Simulation summary

* GaNOZn in Pmc2<sub>1</sub>, #26: r2SCAN+rVV10 formation energy from the elements -1.12 eV per atom
* AuGeK in P6<sub>3</sub>/mmc, #194: PBE formation energy from the elements -0.18 eV per atom
* BrInLa<sub>2</sub> in R-3m, #166: r2SCAN+rVV10 formation energy from the elements -1.04 eV per atom
* Li2PdCl6 in Pnnm: HSE06+D3 formation energy from the elements -1.19 eV per atom